- triclinic C₁₃H₁₃ClN₂O (P-1, no. 2): r2SCAN+rVV10 C 2p orbital occupancy per atom 2.7, centre of gravity of the occupied C 2p states with respect to the top of the valence band -5.45 eV, H 1s orbital occupancy per atom 0.6, centre of gravity of the occupied H 1s states with respect to the top of the valence band -6.66 eV, O 2p orbital occupancy per atom 5.0, centre of gravity of the occupied O 2p states with respect to the top of the valence band -4.20 eV
- monoclinic Cu₅MnNi₆ (P2/m, no. 10): DFT-r2SCAN Mn 3d orbital occupancy per atom 5.7, band center ε_3d − EF of occupied Mn states -2.72 eV, Ni 3d orbital occupancy per atom 8.9, band center ε_3d − EF of occupied Ni states -1.65 eV, Cu 3d orbital occupancy per atom 9.7, band center ε_3d − EF of occupied Cu states -3.04 eV
- tetragonal In₃ZnZr₁₂ (P4/mmm, no. 123): DFT-r2SCAN Zr 4d orbital occupancy per atom 3.1, band center ε_4d − EF of occupied Zr states -1.38 eV, Zn 3d orbital occupancy per atom 9.9, band center ε_3d − EF of occupied Zn states -6.76 eV, In 5s orbital occupancy per atom 1.1, band center ε_5s − EF of occupied In states -6.28 eV
- orthorhombic AgGa₂Zn₆ (Immm, no. 71): DFT-r2SCAN Ag 4d orbital occupancy per atom 9.8, band center ε_4d − EF of occupied Ag states -5.67 eV, Zn 3d orbital occupancy per atom 10, band center ε_3d − EF of occupied Zn states -7.80 eV, Ga 4s orbital occupancy per atom 1.6, band center ε_4s − EF of occupied Ga states -6.82 eV
- monoclinic CHfKO₇P (P2₁, no. 4): DFT-r2SCAN K 3p orbital occupancy per atom 6.0, centre of gravity of the occupied K 3p states with respect to the top of the valence band -11.32 eV, Hf 5d orbital occupancy per atom 1.7, centre of gravity of the occupied Hf 5d states with respect to the top of the valence band -4.12 eV, C 2p orbital occupancy per atom 1.4, centre of gravity of the occupied C 2p states with respect to the top of the valence band -5.14 eV
- AcMgON (Pca21): DFT-r2SCAN N 2p orbital occupancy per atom 4.1, centre of gravity of the occupied N 2p states with respect to the top of the valence band -1.23 eV
- tetragonal Bi₂La₂Sr (P4/mbm, no. 127): r2SCAN+rVV10 La 5d orbital occupancy per atom 2.2, band center ε_5d − EF of occupied La states -1.82 eV, La 4f orbital occupancy per atom 0.2, band center ε_4f − EF of occupied La states -1.42 eV, Bi 6s orbital occupancy per atom 1.6, band center ε_6s − EF of occupied Bi states -10.74 eV
- rhombohedral Br₈Cd₃Sr (R-3m, no. 166): r2SCAN+rVV10 Cd 4d orbital occupancy per atom 10, centre of gravity of the occupied Cd 4d states with respect to the top of the valence band -6.95 eV, Br 4p orbital occupancy per atom 5.6, centre of gravity of the occupied Br 4p states with respect to the top of the valence band -1.24 eV
- tetragonal InPd₂Y₂ (P4/mbm, no. 127): DFT-r2SCAN Y 4d orbital occupancy per atom 1.9, band center ε_4d − EF of occupied Y states -2.40 eV, Pd 4d orbital occupancy per atom 9.3, band center ε_4d − EF of occupied Pd states -3.39 eV, In 5s orbital occupancy per atom 1.2, band center ε_5s − EF of occupied In states -5.66 eV
- monoclinic Ti₄V₃ (P2₁/m, no. 11): DFT-r2SCAN Ti 3d orbital occupancy per atom 3.0, band center ε_3d − EF of occupied Ti states -1.30 eV, V 3d orbital occupancy per atom 3.9, band center ε_3d − EF of occupied V states -1.47 eV
- monoclinic La₃NiSi₃ (C2/m, no. 12): DFT-r2SCAN Si 3p orbital occupancy per atom 2.8, band center ε_3p − EF of occupied Si states -2.58 eV
- orthorhombic ordered Hf₀.₅Zr₀.₅Ni₅ (Pmmm, no. 47): DFT-r2SCAN Hf 5d orbital occupancy per atom 3.0, band center ε_5d − EF of occupied Hf states -3.01 eV, Zr 4d orbital occupancy per atom 3.1, band center ε_4d − EF of occupied Zr states -2.87 eV, Ni 3d orbital occupancy per atom 8.8, band center ε_3d − EF of occupied Ni states -2.22 eV
- C8H13Br2NO4 (P21): r2SCAN+rVV10 N 2p orbital occupancy per atom 2.1, centre of gravity of the occupied N 2p states with respect to the top of the valence band -7.53 eV, Br 4p orbital occupancy per atom 5.1, centre of gravity of the occupied Br 4p states with respect to the top of the valence band -1.04 eV
- Y2HgI6 (P-31m): r2SCAN+rVV10 Y 4d orbital occupancy per atom 1.8, Hg 5d orbital occupancy per atom 10, centre of gravity of the occupied Hg 5d states with respect to the top of the valence band -4.58 eV, I 5p orbital occupancy per atom 5.3, centre of gravity of the occupied I 5p states with respect to the top of the valence band -2.39 eV
- monoclinic Sc₄Se₃Si (P2/c, no. 13): DFT-r2SCAN Sc 3d orbital occupancy per atom 1.9, band center ε_3d − EF of occupied Sc states -3.08 eV, Si 3p orbital occupancy per atom 3.4, band center ε_3p − EF of occupied Si states -2.33 eV, Se 4p orbital occupancy per atom 4.8, band center ε_4p − EF of occupied Se states -4.87 eV
- A-site-ordered perovskite Cr₄Cu₃LaO₁₂: r2SCAN+U Cr 3d orbital occupancy per atom 4.0, centre of gravity of the occupied Cr 3d states with respect to the top of the valence band -2.61 eV, O 2p orbital occupancy per atom 4.9, centre of gravity of the occupied O 2p states with respect to the top of the valence band -3.65 eV
- tetragonal Al₂Cu₂IrNiTi₂ (P-4m2, no. 115): DFT-r2SCAN Cu 3d orbital occupancy per atom 9.7, band center ε_3d − EF of occupied Cu states -3.62 eV, Al 3p orbital occupancy per atom 2.7, band center ε_3p − EF of occupied Al states -3.61 eV
- CoAl2 (Fd-3m): DFT-r2SCAN Co 3d orbital occupancy per atom 8.1, band center ε_3d − EF of occupied Co states -1.79 eV, Al 3p orbital occupancy per atom 2.2, band center ε_3p − EF of occupied Al states -4.32 eV
- LaAu2Al5 (Immm): DFT-r2SCAN Al 3p orbital occupancy per atom 2.2, band center ε_3p − EF of occupied Al states -4.01 eV
- Sc4Zr2N3S3 (C2/c): DFT-r2SCAN S 3p orbital occupancy per atom 4.7, band center ε_3p − EF of occupied S states -4.83 eV
- orthorhombic HfNbRu₂ (Pmma, no. 51): DFT-r2SCAN Hf 5d orbital occupancy per atom 2.9, band center ε_5d − EF of occupied Hf states -3.44 eV, Nb 4d orbital occupancy per atom 4.0, band center ε_4d − EF of occupied Nb states -3.39 eV, Ru 4d orbital occupancy per atom 7.3, band center ε_4d − EF of occupied Ru states -3.34 eV
- Zr3Rh2PdIn2Al (Amm2): DFT-r2SCAN In 5s orbital occupancy per atom 1.1, band center ε_5s − EF of occupied In states -6.14 eV, In 5p orbital occupancy per atom 2.3, band center ε_5p − EF of occupied In states -2.65 eV, Al 3p orbital occupancy per atom 2.3, band center ε_3p − EF of occupied Al states -2.85 eV
- spinel CdCr2O4 (Fd-3m): r2SCAN+U Cd 4d orbital occupancy per atom 9.9, centre of gravity of the occupied Cd 4d states with respect to the top of the valence band -7.32 eV, Cr 3d orbital occupancy per atom 4.1, centre of gravity of the occupied Cr 3d states with respect to the top of the valence band -2.15 eV, O 2p orbital occupancy per atom 5.1, centre of gravity of the occupied O 2p states with respect to the top of the valence band -3.50 eV
- cubic CsNa₂Si₁₇ (Fd-3m, no. 227): DFT-r2SCAN Cs 5p orbital occupancy per atom 6.0, band center ε_5p − EF of occupied Cs states -10.14 eV, Si 3p orbital occupancy per atom 2.9, band center ε_3p − EF of occupied Si states -4.55 eV